Simulation summary

Within ωB97M-V/SMD//B3LYP-D4, the first transition state in the aqueous cleavage of the Si-C bond of Si(OH)3-C6H5 (a cluster model of a low-k film, as made or after a plasma) by OH⁻ (3 further explicit waters, etchant at 1 mol/L, associative path; at this point: Si-O forms) is found to have a bond order (Wiberg) of the Si–C linkage to the departing fragment of 0.71, a central Si atomic charge (IAO) of 1.80 e, an IAO charge on the leaving C of -0.43 e and a bond order (Wiberg) of the nascent Si–O bond of 0.22.
Within r²SCAN+rVV10, a loss peak (mostly the O-H stretch of OH bonded to Hf; the lower in wavenumber of 2 such) in the infrared difference spectrum (after less before, reacting groups only, field normal to the surface, 20 cm-1 line width) of the step Hf-O-H* + Zr(NMe2)4 → Hf-O-Zr(NMe2)3* + HNMe2 (earlier: HfCl4 binds at O-H and loses Cl as HCl, then H2O replaces the grafted group's Cl with OH, releasing HCl (three times)) on α-cristobalite SiO2(101) with 4.9 single silanols per nm² (1.6 nm² cell) (remark: such values missed their lab check in r2SCAN+rVV10; the product may have lower forms) is found to have a harmonic frequency of 3807 1/cm.
P migration by the interstitial mechanism in CoSi (P213) (at rest P takes a site of Si and pushes that atom out, under 1 bar of P2, as if the solution stayed dilute and no compound formed) was studied in RPBE + harmonic transition-state theory on rescaled r²SCAN geometries and vibrations (remark: not checked against measurements; one hop wasn't confirmed by a DFT saddle, so a barrier may be higher; reaching this path from the most stable site may cost more), where its log₁₀ of the permeability Φ (atoms m⁻¹ s⁻¹) at 100 °C equals -54.7, its log₁₀ of the permeability Φ (atoms m⁻¹ s⁻¹) at 400 °C equals -22.7 and its log₁₀ of the permeability Φ (atoms m⁻¹ s⁻¹) at 800 °C equals -7.7.
A surface Hf atom (bonded to 6 O, and to N of the adsorbate; 1.4 Å below the adsorbate-free surface's top heavy atom; one of 2 alike) beside reacted W(NtBu)2(NMe2)2 (turned into C12H31N4OW (with OH from the slab, on Hf and O)) on hydroxylated monoclinic HfO2 (-111) facet with 2.3 terminal OH and 2.3 μ-OH groups per nm² (at a coverage of 0.57/nm²) was studied in PBEsol ΔSCF on r²SCAN+rVV10 geometries (remark: its lab check passed, but had no case like this; its calibration, in a metal, may not carry over; other products may be lower; less sure for a transition metal in a compound), where its binding energy Eb of the hafnium 4f7/2 level with respect to the vacuum level of the surface without adsorbates (calibrated to one measured line) equals 21.02 eV.
S interstitial migration in cubic Co (No. 225) (ferromagnetic, highest transition state on the 3D diffusion path, S with 4 Co neighbors) was studied in RPBE (remark: rough, from a coarse k-mesh), where its relaxation volume ΔV_rel equals 17.4 Å³.
Within r²SCAN, S on Si's site near the interface of SiO2 on Si0.75Ge0.25(001) strained to Si (d_int = 3.9 Å (in Si0.75Ge0.25, from interface #1)) (remark: one site in one model; the same calculation in HSE06 missed its lab check) is found to have a +1/0 CTL relative to the Si0.75Ge0.25 VBM of 0.32 eV.
Within HSE, Ag substituting for Al in cubic ordered Ga0.75Al0.25P (No. 215) (chemically ordered alloy) is found to have a nearest-neighbor Ag-P distance (charge state +1) of 2.48 Å, an off-center displacement of Ag (charge state +1) of 0.01 Å, a nearest-neighbor Ag-P distance (charge state 0) of 2.42 Å, an off-center displacement of Ag (charge state 0) of 0.09 Å, a nearest-neighbor Ag-P distance (charge state -1) of 2.43 Å and an off-center displacement of Ag (charge state -1) of 0.02 Å.
gaseous TiPh(OMe)3⁻ (doublet, anion of: trimethoxo(phenyl)titanium) was studied in ωB97X-D3(BJ), where its Ti–C distance (center to ligand) equals 2.166 Å, its shortest central atom–ligand distance d(Ti–O) equals 1.889 Å, its max. central atom-ligand distance d(Ti-O) equals 1.915 Å, its C-Ti-O bond angle (min.) equals 103 deg, its largest ∠C–Ti–O equals 107 deg and its smallest O–Ti–O valence angle equals 107 deg.
Within ωB97M-V//r²SCAN+rVV10, the reaction O-H* + ZrCl4 → O-ZrCl3* + HCl (first ligand exchange) on hydroxylated wurtzite ZnO(0001) with 5.6 bridging OH/nm² (1.08 nm² simulation cell) (remark: not checked against measurements; a more strongly bound state lies off this path; the polar slab has an unscreened field) is found to have an adsorption energy before reaction (negative if bound) of -3.70 eV.
gaseous MoCp(allyl)(CO)2 (name: (allyl)dicarbonyl(cyclopentadienyl)molybdenum) was studied in binary-encounter-Bethe (BEB) theory on G0W0 levels//ωB97X-D3(BJ) (remark: not checked against measurements), where its Maxwellian EII rate coefficient at kT_e = 2 eV equals 1.7e-15 m³/s, its Maxwellian EII rate coefficient at kT_e = 3 eV equals 1e-14 m³/s, its Maxwellian EII rate coefficient at kT_e = 5 eV equals 5.2e-14 m³/s and its Maxwellian EII rate coefficient at kT_e = 10 eV equals 2.4e-13 m³/s.
Within r²SCAN+rVV10, an I atom (bonded to Ge of the surface) of reacted SiH2I2 (split into H3IO2Si (with H2O2 from the slab, with no bond to the surface), H (on Ge) and I (on Ge)) on Ge(100)-(2×1), with one OH and one H on each dimer, and every OH on the same side of the row (coverage 0.78 per nm²) (remark: other products may be lower) is found to have an adsorbate–surface I–Ge bond length of 2.59 Å and a perpendicular height above the outermost heavy atom of the adsorbate-free substrate of 0.7 Å.
Within r²SCAN, Sc substituting for Al paired with an Al monovacancy in 2H-AlN (most stable geometry for each charge state) (remark: not checked against measurements) is found to have a min eig(Pij), elastic dipole tensor, q = -2, EF − E_VBM = 0 (positive for expansion) of -6.3 eV, a middle eigenvalue of the elastic dipole tensor, charge state -2, EF at the valence band maximum (positive for lattice expansion) of 25.6 eV and an elastic dipole tensor, max. principal value (q = -2, EF at VBM, > 0 for expansion) of 27.3 eV.
N2 coadsorbed with EtCp on Mo(110) (EtCp preadsorbed at 2.3 nm⁻²) (periodic surface cell of 1.75 square nanometres) was studied in RPBE//rev-vdW-DF2 (remark: the same calculation in rev-vdW-DF2 missed its lab check on clean surfaces; the clean surface's cell may differ in width), where its change in adsorbate binding energy from the clean surface (positive = weakened, negative = strengthened) equals 0.54 eV.
Within r²SCAN with half a core hole, an O atom (neighbours Ga at 1.86 Å (which has 5 O), In at 2.13 Å (5 O), In at 2.17 Å (6 O)) in amorphous In-Ga-Zn oxide (In:Ga:Zn = 2:1:2) (defect-free, quenched sample 5, 1 eV broadening, energy scale calibrated to ZnO's measured peak) (remark: not checked against measurements; a learned potential made the glass) is found to have a cross section at the 1st of 3 maxima in the O K-edge NEXAFS spectrum of 0.96 Mb, a maximum cross-section σ_max of O K-edge absorption peak 2 of 3 of 0.90 Mb and a peak absorption cross section σ_peak at the oxygen K edge (3rd peak out of 3) of 0.84 Mb.
rock salt AlN with Ca on 16.7% of the cation sites and Ge on 16.7% of the cation sites (stress-free, one quasi-random Al32Ca8Ge8N48 cell) was studied in r²SCAN (remark: not checked against measurements), where its cell parameter a equals 4.268 Å.
Within ωB97M-V/SMD//B3LYP-D4, the second transition state in the aqueous cleavage of the Si-O bond of Si(OH)3-OH by acid hydrolysis with H3O⁺ (1 further explicit water, etchant at 1 mol/L, associative path; at this point: Si-O breaks and H transfer) is found to have a bond order (Wiberg) of the Si–O linkage to the departing fragment of 0.19, a central Si atomic charge (IAO) of 1.94 e and an IAO charge on the leaving O of -0.72 e.